Computed values

- WBe3N4 (Pmn21): DD-r²SCANH with spin-orbit coupling bandgap difference (lowest direct − fundamental, DD-r2SCANH) 0.31 eV
- La4Nd2O9 (P-3m1): HSE (remark: 4f levels left out) theoretical band gap 5.3 eV
- Pr2CaLi2B3ON3Te4 (C2): r²SCAN+rVV10 volume per atom 21 Å³/atom
- (101) Re5W3Zr4 surface (Pm): r²SCAN surface energy σ 3.0 J m-2